Computed values

PBEsol on HSE06 geometries gives S on C's site next to S on C's site in C (Fd-3m) (charge -1, spin 1/2, about Cs symmetry, nucleus: C with 4 C at 1.54 to 1.56 Å, 3.97 Å from the atom with the most spin) an isotropic ¹³C hyperfine coupling constant of 20.8 MHz, a dipolar ¹³C hyperfine coupling constant T (A∥ = a$_{iso}$ + 2T) of 1.66 MHz and a ∫(ρ↑ − ρ↓) dV over the atom's Voronoi cell of 0.014 electrons.

r2SCAN+rVV10 predicts that the reaction MgCl2* + DME(g) → MgCl2(DME)* (DME = 1,2-dimethoxyethane) at a top Mg atom (originally bonded to 5 O) on bare MgO(100) (1.41 nm² cell) (remark: not checked against measurements; a state may be metastable) has a reaction energy ΔE for taking up the ligand of -1.31 eV.

r2SCAN+rVV10 predicts that the ligand transfer F* + SiCl2(CH3)2 → Cl* + SiFCl(CH3)2, which hands Cl to a top In atom (originally bonded to 6 F) on InF$_{3}$ surface with (01$\bar{1}$2) orientation (surface area of 1.17 nm² per cell) (remark: this method missed its lab check on barriers; a more strongly bound state lies off this path) has a largest cumulative energy rise from any state to a later one on the reaction and desorption pathway of 0.44 eV.

LC-ωPBE-D3(BJ)/SMD//B3LYP-D4 predicts that Si–O bond breaking by H2O in the presence of assisting H$_{3}$PO$_{4}$ in aqueous solution for Si(CH$_{2}$CH$_{2}$CF$_{3}$)(OH)$_{2}$–OSiH$_{3}$, a cluster model of a low-k film or silane monolayer (associative pathway, 3 additional explicit waters, etchant concentration 1 mol/L) (remark: this method missed its lab check; in ωB97M-V/SMD it lies below a neighboring minimum, so is no barrier from that side) has a Gibbs energy of activation Δ‡G for TS1 measured from the isolated reactants (formation of the Si-O bond, 25 °C) of 75.4 kJ/mol and a G(TS2) − G(separated reactants) for H transfer at 25 °C of 87.7 kJ/mol.

r²SCAN predicts that a Ni interstitial defect in yttrium aluminum garnet (Y$_{3}$Al$_{5}$O$_{12}$) (remark: this charge state isn't settled) has a Bader charge of the Ni atom in charge state +3 of 1.31 e.

r2SCAN on r2SCAN+rVV10 geometries predicts that a C atom (bonded to H and 2 C, and to 3 Mo of the surface; one of 2 alike) of intact adsorbed Mo(C6H6)2 on bare (110)-oriented molybdenum surface (surface coverage 0.89 nm⁻²) (remark: partly dissociated, with a bond stretched by over 18%) has a Bader effective charge of carbon in the ground state of -0.38 e, a Bader charge on core-ionised C, counting the hole's positive charge of -1.19 e, a Bader electrons gained by the adsorbate upon core-hole creation (overestimates the charge transfer) of 0.85 and a highest minus lowest initial-state C 1s core-level shift (CLS) among like atoms of 0.12 eV.

r²SCAN predicts that a Ga atom (bonded to 5 O at 1.86 to 2.01 Å) in amorphous InGaO_x (In/Ga = 2/1) (pristine structure from quench run 4) (remark: such values missed their lab check; a learned potential made the glass) has a nuclear quadrupole coupling constant C_Q of ⁷¹Ga of -15.8 MHz and an electric field gradient asymmetry parameter of 0.26.

PBEsol on HSE06 geometries predicts that Ca on Ga's site next to Mg on Ga's site in wurtzite GaN (P63mc) (charge 0, spin 1, about C1 symmetry, nucleus: Ga with 4 N at 1.93 to 1.94 Å, 1.93 Å from the atom with the most spin) has a ⁶⁹Ga quadrupolar coupling constant C$_{Q}$ of 8.44 MHz and a ∫(ρ↑ − ρ↓) dV over the atom's Voronoi cell of -0.002 electrons.

DD-PBE0 on HSE06 geometries gives the F–F complex ($\mathrm{F_{O}}$–$\mathrm{F_{O}}$) in ordered Hf$_{0.5}$Zr$_{0.5}$O$_{2}$ (Pc, monoclinic) (polar orthorhombic phase, Hf, Zr alternating by (001) plane, charge -1, spin 1/2, O site (1 Hf, 2 Zr, mean 2.11 Å) plus O site (1 Hf, 2 Zr, mean 2.11 Å), approx. C1 symmetry) (remark: this charge is never the stable one) a combined contribution of all fluorine atoms to the net spin magnetisation of 0.10 electrons, a combined contribution of all hafnium atoms to the net spin magnetisation of 0.07 electrons, a combined contribution of all oxygen atoms to the net spin magnetisation of 0.21 electrons and a combined contribution of all zirconium atoms to the net spin magnetisation of 0.61 electrons.

LC-ωPBE-D3(BJ)/SMD//B3LYP-D4 gives the cleavage of the Sn–O bond by aqueous F⁻ in the Sn(OH)$_{3}$-OSn(OH)$_{3}$ cluster model of SnO$_{2}$ (plus 4 explicit H2O, etchant conc. 1 M, route beginning with attachment of the incoming group to the metal) (remark: this method missed its lab check; the change with temperature is unreliable; the metal has fewer neighbors than in many solids, so may react far more easily than its film; the metal may hold too few waters; ωB97M-V's barriers on metals are below measured ones; forms with a further bridge, which can be much lower, were left out) a log10 of the reaction rate per bond in 1/s from the Eyring equation at 80 °C with 1 M etchant of 4.5.

r²SCAN gives a Cr interstitial defect in cubic HfC (Fm$\bar{3}$m, cubic) (remark: not checked against measurements) a dissolution energy of Cr, referenced to bulk Cr of 7.11 eV.

GGA-PBEsol predicts that a single Zn adatom on Re(0001) (remark: the same calculation in r2SCAN+rVV10 missed its lab check on barriers) has a surface migration energy by the hopping mechanism, easiest direction of 0.134 eV.